Calculated properties

formula	space group	system	method	remark	result
monoclinic HfO2	P21/c	nitrogen-tantalum pair (NO–TaHf), charge 0, on the O site with 4 Hf at 2.14 to 2.25 Å, atom: N with 1 Ta at 1.97 Å, 3 Hf at 2.17 to 2.25 Å and 1 O at 2.56 Å, part of the defect	r²SCAN ΔSCF	such values missed their lab check	N 1s BE shift referenced to the nitrogen-on-oxygen defect with charge -1 0.64 eV; N 1s BE shift due to initial-state effects, relative to the N-on-O defect at q = -1 0.72 eV; core-hole screening contribution to the N 1s binding-energy shift with respect to substitutional N_O with charge -1 -0.08 eV
2H-WSe2	-	nitrogen-rhenium pair (NSe–ReW), 2H polytype, at the measured lattice, charge 0, atom: N with 2 W at 2.02 Å and 1 Re at 2.03 Å, part of the defect	r²SCAN ΔSCF	such values missed their lab check	N 1s BE shift referenced to the nitrogen-on-selenium defect with charge -1 0.58 eV; N 1s BE shift due to initial-state effects, relative to the N-on-Se defect at q = -1 0.63 eV; core-hole screening contribution to the N 1s binding-energy shift with respect to substitutional N_Se with charge -1 -0.05 eV
Si(111), with one CH3 on each top Si atom	-	N atom (in N2O; bonded to N, and to C of the surface) of reacted N2O (turned into CH3N2O (with CH3 from the slab, on Si)), coverage 0.87 per nm²	HSE06 ΔSCF on r²SCAN+rVV10 geometries	not checked against measurements; other products may be lower; less sure, as electrons probably drifted into a level that the hole pulls down	N 1s core-level shift (CLS) from N bonded to N in the free N2O molecule -4.96 eV
GaN(0001)–Al2O3 interface structure	-	N atom (bonded to 3 Ga at 1.87 to 1.90 Å; 2.0 Å from the defect's centre; 4.1 Å into the GaN from the interface at the Ga face (0001) of GaN) at a Ga vacancy (charge +3; 3.4 Å into the GaN from the interface at the Ga face (0001) of GaN) in a stack	PBEsol ΔSCF on HSE06 geometries	atoms' shifts narrowly missed their lab check; one small model of the interface; the glass has partly ordered; includes a wider rearrangement of the stack; atoms move off their sites	N 1s XPS peak shift towards higher binding energy from the mean peak position inside defect-free GaN -0.61 eV; ΔE_init(N 1s) relative to the mean binding energy inside defect-free GaN -0.16 eV; N 1s core-level shift due to final-state screening, measured from the interior average of the GaN with the defect absent -0.45 eV
bare Pd(111) slab	-	N atom (in C6H18N3Ti; bonded to 2 C and Ti, and to Pd of the surface; one of 2 alike) of the adsorbed product of the step Ti(NMe2)4 → Ti(NMe2)3* + NMe2*, surface concentration Γ = 0.95 nm⁻²	RPBE ΔSCF on r²SCAN+rVV10 geometries	not checked against measurements; the product may have lower forms	N 1s binding energy shift with respect to N bound to 2 C and one Ti in gas-phase TDMAT (work function of the adsorbate-free surface added) 0.40 eV
SiO2/GaN stack with interfaces on the polar GaN faces	-	N atom (bonded to 1 Si at 1.77 Å and 3 Ga at 1.93 to 2.00 Å; bonded to the added Si; 1.6 Å into the GaN from the interface at the Ga face (0001) of GaN) at a Ga dangling bond (backed by three N) with Si in place of the Ga (charge +1; spin moment 1 μB; 0.9 Å into the GaN from the interface at the Ga face (0001) of GaN) in a stack	PBEsol ΔSCF on HSE06 geometries	atoms' shifts narrowly missed their lab check; one small model of the interface; the mean of any spin-split line	N 1s XPS peak shift towards higher binding energy from the mean peak position inside defect-free GaN 0.56 eV
(101) surface of α-cristobalite SiO2 with a single-silanol density of 4.9 nm⁻²	-	N atom (in a molecule with no bond to the surface; bonded to 2 C and Si; accepting an H bond from O) of intact adsorbed SiH3(NMe2), surface concentration Γ = 0.61 nm⁻²	PBEsol ΔSCF on r²SCAN+rVV10 geometries	not checked against measurements	core-level N 1s binding-energy shift (relative to N bonded to 2 C and Si in gaseous SiH3(NMe2)) 0.41 eV
adsorbate-free hexagonal La2O3(0001)	-	N atom (bonded to 2 C and Si, and to La of the surface) of intact adsorbed SiMe3(NMe2), surface concentration Γ = 0.83 nm⁻²	PBEsol ΔSCF on r²SCAN+rVV10 geometries	not checked against measurements; a little less sure, as it converged slowly	ΔEB(N 1s) relative to N bound to one Si and 2 C in gaseous (CH3)3SiN(CH3)2 -0.24 eV